Calculated properties

When a C atom (in C8H12Pt; bonded to H, 2 C and Pt) of reacted Pt(MeCp)Me3 (split into C8H12Pt (on Al and Ru), CH3 (on Al and Ru) and H (on Ru)) on clean RuAl(110) (at a coverage of 1.00/nm²) is calculated with r2SCAN ΔSCF on r2SCAN+rVV10 geometries (remark: not checked against measurements; other products may be lower), the core-level C 1s binding-energy shift (relative to C bonded to H, 2 C and Pt in gaseous Pt(MeCp)Me3, 1.41, 1.43 and 2.33 Å from its heavy neighbours, after adding the adsorbate-free surface's work function) is -1.50 eV, the initial-state part of the C 1s shift (relative to C bonded to H, 2 C and Pt in gaseous Pt(MeCp)Me3, 1.41, 1.43 and 2.33 Å from its heavy neighbours, after adding the adsorbate-free surface's work function) is 0.63 eV and the final-state (screening) part of the C 1s shift (relative to C bonded to H, 2 C and Pt in gaseous Pt(MeCp)Me3, 1.41, 1.43 and 2.33 Å from its heavy neighbours, after adding the adsorbate-free surface's work function) is -2.13 eV.
We ran HSE06 ΔSCF on r2SCAN+rVV10 geometries on a C atom (in C6H18N3Si; bonded to 3 H and N; C-N 1.48 Å) of reacted SiH(NMe2)3 (split into C6H18N3Si (on O and Zn) and H (on Ga)) on clean amorphous InGaZnO4 (at a coverage of 0.86/nm²) (remark: not checked against measurements; one small patch, and a learned potential made the glass; other products may be lower) and found that its core-level C 1s binding-energy shift (relative to C bonded to 3 H and N in gaseous SiH(NMe2)3) is 0.85 eV.
When a substitutional As dopant (As_C) in cubic carbon (space group Fd-3m) (charge +1, atom: C with 4 C at 1.52 to 1.56 Å, 2.6 Å from the defect) is calculated with HSE06 ΔSCF on r2SCAN geometries (remark: such values missed their lab check), the core-level C 1s binding-energy shift (relative to the perfect crystal) is 1.02 eV.
We ran PBEsol ΔSCF on r2SCAN+rVV10 geometries on a C atom (bonded to 3 H and Al; one of 3 alike) of intact adsorbed AlMe3 on amorphous SiO2 with 4.1 Si-CH3 groups/nm² (at a coverage of 0.69/nm²) (remark: not checked against measurements; one small patch, and a learned potential made the glass; at best metastable, as a reacted form is lower) and found that its core-level C 1s binding-energy shift (relative to C bonded to 3 H and Al in gaseous AlMe3) is -1.87 eV.
We ran RPBE ΔSCF on r2SCAN+rVV10 geometries on a C atom (bonded to 3 H and Si; one of 2 alike) of intact adsorbed SiMe2(NMe2)2 on clean TiN(100) (at a coverage of 0.86/nm²) (remark: not checked against measurements; the hole is probably overscreened in this small cell) and found that its core-level C 1s binding-energy shift (relative to C bonded to 3 H and Si in gaseous SiMe2(NMe2)2, after adding the adsorbate-free surface's work function) is -1.13 eV.
When a C atom (bonded to H, 2 C and Ru, and to Hf of the surface) of intact adsorbed RuCp2 on hydroxylated monoclinic HfO2(-111), with 2.3 terminal OH and 2.3 bridging OH per nm² (coverage 0.76 per nm²) is calculated with HSE06 ΔSCF on r2SCAN+rVV10 geometries (remark: not checked against measurements), the core-level C 1s binding-energy shift (relative to C bonded to H, 2 C and Ru in gaseous RuCp2) is -0.38 eV.
When a C atom (in C5H7O2; bonded to H and 2 C) of reacted acetylacetone (enol) (split into C5H7O2 (on Mg) and H (on O)) on clean MgO(100) (at a coverage of 0.71/nm²) is calculated with PBEsol ΔSCF on r2SCAN+rVV10 geometries (remark: not checked against measurements; other products may be lower), the core-level C 1s binding-energy shift (relative to C bonded to H and 2 C in gaseous Hacac) is -1.77 eV.
We ran RPBE ΔSCF on r2SCAN+rVV10 geometries on a C atom (bonded to 3 H and C; one of 3 alike) of intact adsorbed GaEt3 on 0.25 ML O(fcc)/Ir(111)-(2×2) (at a coverage of 0.98/nm²) (remark: not checked against measurements; at best metastable, as a reacted form is lower) and found that its core-level C 1s binding-energy shift (relative to C bonded to 3 H and C in gaseous GaEt3, after adding the adsorbate-free surface's work function) is -1.39 eV.
When a C atom (bonded to H and 2 C, and to W of the surface; C-C 1.45 to 1.46 Å, C-surface W 2.19 Å; one of 2 alike) of intact adsorbed pyridine on bare W(110) slab (at a coverage of 0.88/nm²) is calculated with r2SCAN ΔSCF on r2SCAN+rVV10 geometries (remark: not checked against measurements), the core-level C 1s binding-energy shift (relative to C bonded to H and 2 C in gaseous pyridine, 1.39 and 1.39 Å from its heavy neighbours, after adding the adsorbate-free surface's work function) is -1.84 eV, the initial-state part of the C 1s shift (relative to C bonded to H and 2 C in gaseous pyridine, 1.39 and 1.39 Å from its heavy neighbours, after adding the adsorbate-free surface's work function) is 1.04 eV and the final-state (screening) part of the C 1s shift (relative to C bonded to H and 2 C in gaseous pyridine, 1.39 and 1.39 Å from its heavy neighbours, after adding the adsorbate-free surface's work function) is -2.88 eV.
We ran r2SCAN ΔSCF on r2SCAN+rVV10 geometries on a C atom (bonded to 3 H and N; one of 6 alike) of intact adsorbed SiH(NMe2)3 on amorphous Al2O3 with 7.2 OH groups/nm² (at a coverage of 0.90/nm²) (remark: not checked against measurements; one small patch, and a learned potential made the glass; the surface is metastable, as it has a lower form) and found that its core-level C 1s binding-energy shift (relative to C bonded to 3 H and N in gaseous SiH(NMe2)3) is 0.16 eV, its initial-state part of the C 1s shift (relative to C bonded to 3 H and N in gaseous SiH(NMe2)3) is 1.07 eV and its final-state (screening) part of the C 1s shift (relative to C bonded to 3 H and N in gaseous SiH(NMe2)3) is -0.91 eV.
When a C atom (in C9H9O3Ru; bonded to 3 C and Ru) of the adsorbed product of the step Ru(dmbd)(CO)3 → C9H9O3Ru* + H* (Ru(dmbd)(CO)3 dissociates at a C-H bond of one of the diene's methyls; dmbd = 2,3-dimethylbutadiene) on bare Ru(0001) slab (at a coverage of 0.99/nm²) is calculated with PBEsol ΔSCF on r2SCAN+rVV10 geometries (remark: not checked against measurements; the product may have lower forms), the core-level C 1s binding-energy shift (relative to C bonded to 3 C and Ru in gaseous Ru(dmbd)(CO)3, after adding the adsorbate-free surface's work function) is -0.53 eV.
When a C atom (bonded to 3 H and Si; one of 3 alike) of intact adsorbed SiMe3Cl on bare Rh(111) slab (at a coverage of 1.01/nm²) is calculated with RPBE ΔSCF on r2SCAN+rVV10 geometries (remark: not checked against measurements; at best metastable, as a reacted form is lower; the hole is probably overscreened in this small cell), the core-level C 1s binding-energy shift (relative to C bonded to 3 H and Si in gaseous SiMe3Cl, after adding the adsorbate-free surface's work function) is -1.03 eV.